DFT results

According to B3LYP, of the electrons alone, at long wavelengths, trigonal Ti2GeO6 (space group P-31m) has an optical anisotropy Δn of 0.277 and a RI of 2.374.